{"compound": "Ac3Ga5O14Sn", "space_group": "#150", "method": "r2SCAN meta-GGA", "volume [Å³ per atom]": 14.0}
{"compound": "CuLa3Pd8", "space_group": "#160", "method": "r2SCAN meta-GGA", "volume [Å³ per atom]": 19.2}
{"compound": "CeInPt", "space_group": "#189", "method": "r2SCAN meta-GGA", "volume [Å³ per atom]": 23.2}
{"compound": "Au5GaMg4", "space_group": "#123", "method": "r2SCAN meta-GGA", "volume [Å³ per atom]": 17.4}
{"compound": "BCo2Ga2Sr", "space_group": "#123", "method": "r2SCAN meta-GGA", "volume [Å³ per atom]": 15.2}
{"compound": "AlB2Mo2", "space_group": "#127", "method": "r2SCAN meta-GGA", "volume [Å³ per atom]": 10.8}
{"compound": "CdMgS2", "space_group": "#115", "method": "r2SCAN meta-GGA", "volume [Å³ per atom]": 24.0}
{"compound": "NdFe2Ge2", "space_group": "I4/mmm", "method": "r2SCAN meta-GGA", "volume [Å³ per atom]": 17.6}
{"compound": "Co2PdRb2S4", "space_group": "#12", "method": "r2SCAN meta-GGA", "volume [Å³ per atom]": 23.3}
{"compound": "Cs2F6PdZn", "space_group": "#225", "method": "r2SCAN meta-GGA", "volume [Å³ per atom]": 15.9}
{"compound": "F8Rb2Te", "space_group": "#44", "method": "r2SCAN meta-GGA", "volume [Å³ per atom]": 16.9}
{"compound": "Ag2Au3Zn3", "space_group": "#71", "method": "r2SCAN meta-GGA", "volume [Å³ per atom]": 16.0}
{"compound": "Cu4Ga2ScTi", "space_group": "#123", "method": "r2SCAN meta-GGA", "volume [Å³ per atom]": 13.8}
{"compound": "CuNiZr", "space_group": "#63", "method": "r2SCAN meta-GGA", "volume [Å³ per atom]": 14.7}
{"compound": "Tm2(CO3)3", "space_group": "I213", "method": "r2SCAN meta-GGA", "volume [Å³ per atom]": 13.0}
{"compound": "MnFe4IrSi2", "space_group": "P-4m2", "method": "r2SCAN meta-GGA", "volume [Å³ per atom]": 11.8}